When orthorhombic TaVB3 [No. 63] is calculated with PBEsol, the lowest optical phonon at the zone centre (negative if imaginary) is 135.3 cm⁻¹.

We ran PBEsol on tetragonal Ti2Ru3Ga [No. 123] and found that its lowest optical phonon at the zone centre (negative if imaginary) is 112.3 cm⁻¹.

When hexagonal Mg6MnGa2 [No. 189] is calculated with PBEsol (remark: not the ground state), the lowest optical phonon at the zone centre (negative if imaginary) is 49.48 cm⁻¹.

When orthorhombic BaPtPdAl2 [No. 67] is calculated with PBEsol (remark: doubtful: it relaxed to a cell whose proportions differ from the given one's by over 8%), the lowest optical phonon at the zone centre (negative if imaginary) is 59.45 cm⁻¹.

When rhombohedral Ru2PtNiAl4 [No. 166] is calculated with PBEsol, the lowest optical phonon at the zone centre (negative if imaginary) is 135.0 cm⁻¹.

We ran PBEsol on trigonal Cu4Zn3Al2 [No. 164] and found that its lowest optical phonon at the zone centre (negative if imaginary) is 65.40 cm⁻¹.

When tetragonal MnCo4 [No. 87] is calculated with MEAM (force field), the lowest optical phonon at the zone centre (negative if imaginary) is 173.2 cm⁻¹.

When trigonal WMoCrC3 [No. 156] is calculated with MACE-MPA-0 (machine-learned potential), the lowest optical phonon at the zone centre (negative if imaginary) is 122.0 cm⁻¹.

When Sr2Ca4La [P3m1] is calculated with PBEsol, the lowest optical phonon at the zone centre (negative if imaginary) is 21.27 cm⁻¹.

When Cd2Zn3S2Te3 [R3m] is calculated with PBEsol, the lowest optical phonon at the zone centre (negative if imaginary) is 24.48 cm⁻¹.

When monoclinic Sn4PtS5Se5 [No. 8] is calculated with PET-OMAD-S+D3(BJ) (machine-learned potential), the lowest optical phonon at the zone centre (negative if imaginary) is 34.79 cm⁻¹.

We ran PET-OMat-S (machine-learned potential) on Sr2NiCu [P63/mmc] and found that its lowest optical phonon at the zone centre (negative if imaginary) is 27.78 cm⁻¹.

When tetragonal AuCuIn [No. 139] is calculated with PET-MAD-S 1.6 (machine-learned potential), the lowest optical phonon at the zone centre (negative if imaginary) is 42.40 cm⁻¹.

When tetragonal Fe4Ni5 [No. 139] is calculated with PBEsol, the lowest optical phonon at the zone centre (negative if imaginary) is 156.8 cm⁻¹.

We ran SevenNet-0 (machine-learned potential) on MoPd3 [I4/mmm] and found that its lowest optical phonon at the zone centre (negative if imaginary) is 78.96 cm⁻¹.

When Ba3MgAg2 [P4/mmm] is calculated with PBEsol, the lowest optical phonon at the zone centre (negative if imaginary) is 39.41 cm⁻¹.

We ran PBEsol on tetragonal Ba2MgAu [No. 123] and found that its lowest optical phonon at the zone centre (negative if imaginary) is 51.13 cm⁻¹.

We ran r2SCAN on La2CoPtO6 [P21/c] and found that its lowest optical phonon at the zone centre (negative if imaginary) is 78.15 cm⁻¹.

When Rb2TiF5 [Immm] is calculated with SevenNet-l3i5 (machine-learned potential), the lowest optical phonon at the zone centre (negative if imaginary) is 64.98 cm⁻¹.

We ran PBEsol on orthorhombic TaW3Mo4 [No. 71] and found that its lowest optical phonon at the zone centre (negative if imaginary) is 89.19 cm⁻¹.

When Zr4PdAu [P4/mmm] is calculated with PET-MAD-S 1.6 (machine-learned potential), the lowest optical phonon at the zone centre (negative if imaginary) is 56.74 cm⁻¹.

When rhombohedral YScSe2 [No. 160] is calculated with PET-OMat-S (machine-learned potential), the lowest optical phonon at the zone centre (negative if imaginary) is 136.5 cm⁻¹.

We ran PET-OMAD-S (machine-learned potential) on tetragonal Ca5Au4In [No. 123] and found that its lowest optical phonon at the zone centre (negative if imaginary) is 33.90 cm⁻¹.

We ran Stillinger-Weber (force field) on Cd3Hg2S3Se2 [C2] and found that its lowest optical phonon at the zone centre (negative if imaginary) is 81.09 cm⁻¹.